Computed values

At the HSE06 level, a Si vacancy near the interface of nitridated SiO2 with the polar faces of 4H-SiC (3.8 Å into the 4H-SiC from interface 2, the C face, (000-1), of 4H-SiC against nitrided SiO2, at a site bonded to 4 C) (remark: one site in one model; a metastable level; the defect moves or rebonds away from this site; this method missed its lab check; includes rebonding) shows a vertical 0-to--1 level measured from the valence band maximum of 4H-SiC of 3.12 eV, an E(q = -1, geometry of q = 0) − E(q = -1, relaxed geometry) of 1.14 eV, a vertical -1-to-0 level measured from the valence band maximum of 4H-SiC of 1.10 eV, an E(q = 0, geometry of q = -1) − E(q = 0, relaxed geometry) of 0.88 eV and a ΔQ between the relaxed geometries of charge states 0 and -1 of 9.6 amu^½ Å.